Computed values

tetragonal Cu₂As (P4/nmm) was studied in r2SCAN, where its ratio of the density of states at the Fermi level to its mean on the emptier side equals 1.29 and its mean density of states on the emptier side equals 0.25 per eV per atom.
rock-salt ScP was studied in r2SCAN, where its ratio of the density of states at the Fermi level to its mean on the emptier side equals 0.45 and its mean density of states on the emptier side equals 0.23 per eV per atom.
HfCo3B2 (P6/mmm) was studied in r2SCAN, where its ratio of the density of states at the Fermi level to its mean on the emptier side equals 0.53 and its mean density of states on the emptier side equals 0.62 per eV per atom.
Within r2SCAN, trigonal TlPd₂Te₃ (P-3m1) is found to have a ratio of the density of states at the Fermi level to its mean on the emptier side of 0.13 and a mean density of states on the emptier side of 0.47 per eV per atom.
Within r2SCAN, monoclinic Cs₃Ta₂Te₆ (Cm) is found to have a ratio of the density of states at the Fermi level to its mean on the emptier side of 0.27 and a mean density of states on the emptier side of 0.46 per eV per atom.
Ti2ReRh (Pm-3m) was studied in r2SCAN, where its ratio of the density of states at the Fermi level to its mean on the emptier side equals 0.31 and its mean density of states on the emptier side equals 0.67 per eV per atom.
Ta3VMo2Os2 (R3m) was studied in r2SCAN, where its ratio of the density of states at the Fermi level to its mean on the emptier side equals 0.43 and its mean density of states on the emptier side equals 0.62 per eV per atom.
Within r2SCAN, tetragonal Ru₂VGa (I4/mmm) is found to have a ratio of the density of states at the Fermi level to its mean on the emptier side of 0.090 and a mean density of states on the emptier side of 0.59 per eV per atom.
rhombohedral Pd₂InTe₃ (R-3m) was studied in r2SCAN, where its ratio of the density of states at the Fermi level to its mean on the emptier side equals 0.040 and its mean density of states on the emptier side equals 0.45 per eV per atom.
trigonal LiSc₂SbTe₂ (P-3m1) was studied in r2SCAN, where its ratio of the density of states at the Fermi level to its mean on the emptier side equals 0.31 and its mean density of states on the emptier side equals 0.18 per eV per atom.
Within r2SCAN, trigonal NaPd₂Te₃ (P-3m1) is found to have a ratio of the density of states at the Fermi level to its mean on the emptier side of 0.070 and a mean density of states on the emptier side of 0.34 per eV per atom.
Within r2SCAN, Sc2Co3Si (P63/mmc) is found to have a ratio of the density of states at the Fermi level to its mean on the emptier side of 0.93 and a mean density of states on the emptier side of 0.73 per eV per atom.